[binary-encounter-Bethe (BEB) theory on G0W0 levels//ωB97X-D3(BJ)] gaseous CoI(CO)2, name: dicarbonyliodocobalt (remark: not checked against measurements): total electron impact ionisation cross-section at 70 eV = 14.6 Å², total electron impact ionisation cross-section at 100 eV = 14.5 Å², total electron impact ionisation cross-section at 200 eV = 12.2 Å², total electron impact ionisation cross-section at 500 eV = 7.67 Å², total electron impact ionisation cross-section at 1000 eV = 4.80 Å²
[binary-encounter-Bethe (BEB) theory on G0W0 levels//ωB97X-D3(BJ)] gaseous MoCl3(OtBu), name: (tert-butoxo)trichloromolybdenum (remark: not checked against measurements): total electron impact ionisation cross-section at 70 eV = 28.0 Å², total electron impact ionisation cross-section at 100 eV = 27.3 Å², total electron impact ionisation cross-section at 200 eV = 21.5 Å², total electron impact ionisation cross-section at 500 eV = 12.6 Å², total electron impact ionisation cross-section at 1000 eV = 7.62 Å²
[binary-encounter-Bethe (BEB) theory on G0W0 levels//ωB97X-D3(BJ)] gaseous PtMe2, name: dimethylplatinum (remark: not checked against measurements): total electron impact ionisation cross-section at 70 eV = 15.0 Å², total electron impact ionisation cross-section at 100 eV = 14.4 Å², total electron impact ionisation cross-section at 200 eV = 11.3 Å², total electron impact ionisation cross-section at 500 eV = 6.65 Å², total electron impact ionisation cross-section at 1000 eV = 4.03 Å²